Computed values

We ran r²SCAN+rVV10 with HSE06 band edges on I41/amd GdVO4(100) deposited on I41/amd YVO4(100) (remark: 4f levels left out) and found that its hole barrier from GdVO4 into YVO4 is -0.06 eV and its electron barrier from YVO4 into GdVO4 is -0.05 eV.

When Fm-3m Mg2Si(110) deposited on P21/m ZrS3(001) is calculated with r²SCAN+rVV10 with HSE06 band edges, the hole barrier from Mg2Si into ZrS3 is 1.07 eV and the electron barrier from ZrS3 into Mg2Si is -0.36 eV.

When 1L-PtSeS/1L-HfSeS is calculated with r²SCAN+rVV10 with HSE06 band edges, the electron barrier from HfSeS into PtSeS is 0.129 eV.

We ran r²SCAN+rVV10 on F-43m AlAs(110) on P-4m2 InGaP2(100) [zincblende (110)], fit 3 (remark: this method missed its lab check) and found that its hole barrier from AlAs into InGaP2 is -0.22 eV and its electron barrier from InGaP2 into AlAs is 0.07 eV.

We ran r²SCAN+rVV10 on Sb(0001)/CaZrO3(001) (orthorhombic perovskite type) (remark: this method failed a lab check: a work of adhesion's change between two substrates) and found that its work of separation (WoS) is 0.34 J m⁻², its work of adhesion (limited to the metal's work of cohesion) is 0.34 J m⁻² and its contact angle is 82 degrees.

We ran r²SCAN on Al2O3 with a RuSn overlayer (remark: a learned potential made the glass) and found that its separated-electrode WF is 4.410 eV and its work of separation with slabs frozen at the interface geometry is 0.255 J m⁻².

We ran r²SCAN with HSE06 band edges on WSi2 on Si(111), with segregated B (remark: this method failed its lab check) and found that its n-type Schottky barrier is 0.77 eV and its p-type Schottky barrier is 0.35 eV.

When TiSi(001)/Si(111) interface with Y substituted for Ti (0.49×10¹⁴ per cm²) is calculated with r²SCAN (remark: an idealized interface; this method failed its lab check), the ΔφBn, doped minus clean interface is 0.02 eV.

We ran r²SCAN on amorphous Sc0.8Ti0.2O0.97N0.42 on SiGe (remark: a learned potential made the glass; this method failed its lab check) and found that its volumetric mass density of the gate dielectric is 3.683 g/cc and its ε∞ of the gate dielectric is 5.252.

When P-1 In4Sn3O12(01-1) on P63/mmc MoTe2(0001) is calculated with r²SCAN+rVV10, the work of interfacial separation is 0.56 J m⁻², the minimum interfacial distance is 3.14 angstrom and the interface dipole Δ is 0.59 eV.

When the I4/mcm W5Si3(100)/Fm-3m TiC(100) interface is calculated with r²SCAN+rVV10, the work of interfacial separation is 2.25 J m⁻², the minimum interfacial distance is 2.19 angstrom and the contact potential difference Φ(W5Si3) − Φ(TiC) is -0.15 eV.

We ran r²SCAN+rVV10 with HSE06 band edges on a P42/nmc Nb4O5(201)/P63/mmc Al5C3N(0001) Schottky contact (remark: this method failed a lab check: a barrier's change between two metals on one substrate) and found that its n-type Schottky barrier is 0.72 eV and its p-type Schottky barrier is 1.58 eV.

When Pmmn CrSBr(001) deposited on Fd-3m MgAl2O4(100) is calculated with r²SCAN+rVV10 with HSE06 band edges, the hole barrier from CrSBr into MgAl2O4 is 2.49 eV and the electron barrier from MgAl2O4 into CrSBr is -3.05 eV.

When the P-3m1 Ag2BaS2(0001)/Pm-3m K3OI(100) interface is calculated with r²SCAN+rVV10, the work of interfacial separation is 1.02 J m⁻², the minimum interfacial distance is 2.13 angstrom and the interface dipole Δ is 1.95 eV.

We ran r²SCAN+rVV10 on bilayer CaB2N2H10 (remark: this method failed a lab check: normal stiffness) and found that its normal stiffness per unit area is 74.0 GPa/nm.

We ran r²SCAN+rVV10 with HSE06 band edges on Bi(0001)/HfGeO4(001) (scheelite type) and found that its n-type Schottky barrier is 1.97 eV.